According to DFT (r2SCAN), zinc oxide (#186) (wurtzite phase, tensile loading in the [2$\bar{1}$$\bar{1}$0] direction under 4 GPa constant confining pressure, remaining stresses relaxed, stress and strain measured from the hydrostatically compressed state) has a transverse strain (along [0001], at 1% tensile strain) of -0.3 %, a transverse strain (along [0001], at 2.5% tensile strain) of -0.7 %, a transverse strain (along [0001], at 5% tensile strain) of -1.6 %, a transverse strain (along [0001], at 7.5% tensile strain) of -2.5 %, a transverse strain (along [0001], at 10% tensile strain) of -3.4 % and a transverse strain (along [0001], at 12.5% tensile strain) of -4.6 %. At the DFT (r2SCAN) level, palladium silicide (#189) (Fe$_2$P-type, uniaxial tension along [10$\bar{1}$0], other stress components relaxed) (remark: past the first instability in r2SCAN) shows a transverse strain (along [-12-10], at 35% tensile strain) of -2.0 %, a transverse strain (along [-12-10], at 37.5% tensile strain) of -2.4 %, a transverse strain (along [-12-10], at 40% tensile strain) of -2.8 %, a transverse strain (along [-12-10], at 42.5% tensile strain) of -3.0 %, a transverse strain (along [-12-10], at 45% tensile strain) of -3.2 % and a transverse strain (along [-12-10], at 47.5% tensile strain) of -3.3 %.